Computed values

## C3H7MgNO7 (P2_12_12_1, #19)
r2SCAN+rVV10 results
field gradient Vzz (N): 8.91 ×10²¹ V/m²
field gradient's asymmetry (N): 0.14
quadrupole coupling size (N): 4.40 MHz
highest NQR line (N): 3.46 MHz
field gradient Vzz (Mg): -0.41 ×10²¹ V/m²
field gradient's asymmetry (Mg): 0.55

## ordered Ba0.5Sr0.5Ag5 (Pmmm, #47)
DFT (r2SCAN) results
field gradient Vzz (Ba): 8.37 ×10²¹ V/m²
field gradient's asymmetry (Ba): 0.05
quadrupole coupling size (Ba): 47.8 MHz
highest NQR line (Ba): 23.9 MHz
field gradient Vzz (Sr): 4.80 ×10²¹ V/m²
field gradient's asymmetry (Sr): 0.00

## strontium aluminum ruthenium oxide Sr2AlRuO6 (Fm-3m, #225)
DFT (r2SCAN) results
field gradient Vzz (Sr): 0.061 ×10²¹ V/m²
field gradient's asymmetry (Sr): 0.00
quadrupole coupling size (Sr): 0.452 MHz
highest NQR line (Sr): 0.075 MHz
field gradient Vzz (Al): -0.114 ×10²¹ V/m²
field gradient's asymmetry (Al): 0.00

## potassium lithium beryllium hydride KLiBeH4 (P2_1/m, #11)
DFT (r2SCAN) results
field gradient Vzz (K): 1.29 ×10²¹ V/m²
field gradient's asymmetry (K): 0.75
quadrupole coupling size (K): 1.87 MHz
highest NQR line (K): 1.02 MHz
field gradient Vzz (Li): -0.083 ×10²¹ V/m²
field gradient's asymmetry (Li): 0.34

## Y3Mg3Pd2Ag intermetallic (P-62m, #189)
DFT (r2SCAN) results
field gradient Vzz (Pd): 8.10 ×10²¹ V/m²
field gradient's asymmetry (Pd): 0.00
quadrupole coupling size (Pd): 129 MHz
highest NQR line (Pd): 38.8 MHz
field gradient Vzz (Ag): 2.18 ×10²¹ V/m²
field gradient's asymmetry (Ag): 0.00

## BaMgAl2Sn intermetallic (Imm2, #44)
DFT (r2SCAN) results
field gradient Vzz (Ba): 5.35 ×10²¹ V/m²
field gradient's asymmetry (Ba): 0.10
quadrupole coupling size (Ba): 30.5 MHz
highest NQR line (Ba): 15.3 MHz
field gradient Vzz (Mg): -0.92 ×10²¹ V/m²
field gradient's asymmetry (Mg): 0.55

## ZrNi2ZnAl4 intermetallic (I4/mmm, #139)
DFT (r2SCAN) results
field gradient Vzz (Al): 2.14 ×10²¹ V/m²
field gradient's asymmetry (Al): 0.39
quadrupole coupling size (Al): 7.58 MHz
highest NQR line (Al): 2.21 MHz

## cesium rubidium iridium chloride CsRb2IrCl6 (Pmmn, #59)
r2SCAN+rVV10 results
field gradient Vzz (Cs): 5.21 ×10²¹ V/m²
field gradient's asymmetry (Cs): 0.75
quadrupole coupling size (Cs): 0.432 MHz
highest NQR line (Cs): 0.087 MHz
field gradient Vzz (Rb): 3.04 ×10²¹ V/m²
field gradient's asymmetry (Rb): 0.45

## LaYCoCu intermetallic (Amm2, #38)
DFT (r2SCAN) results
field gradient Vzz (Co): 3.51 ×10²¹ V/m²
field gradient's asymmetry (Co): 0.12
quadrupole coupling size (Co): 35.7 MHz
highest NQR line (Co): 7.63 MHz
field gradient Vzz (Cu): -7.31 ×10²¹ V/m²
field gradient's asymmetry (Cu): 0.20

## AuSn2GeTe4 (P2/m)
r2SCAN+rVV10 results
field gradient Vzz (Ge): -1.22 ×10²¹ V/m²
field gradient's asymmetry (Ge): 0.29
quadrupole coupling size (Ge): 5.80 MHz
highest NQR line (Ge): 0.960 MHz

## SrAg2Zn3 intermetallic (P6/mmm, #191)
DFT (r2SCAN) results
field gradient Vzz (Sr): 3.78 ×10²¹ V/m²
field gradient's asymmetry (Sr): 0.00
quadrupole coupling size (Sr): 27.9 MHz
highest NQR line (Sr): 4.65 MHz
field gradient Vzz (Ag): -6.80 ×10²¹ V/m²
field gradient's asymmetry (Ag): 0.00

## Ba4SrAg intermetallic (C2/c, #15)
DFT (r2SCAN) results
field gradient Vzz (Sr): -1.88 ×10²¹ V/m²
field gradient's asymmetry (Sr): 0.40
quadrupole coupling size (Sr): 13.9 MHz
highest NQR line (Sr): 2.28 MHz
field gradient Vzz (Ag): -5.66 ×10²¹ V/m²
field gradient's asymmetry (Ag): 0.81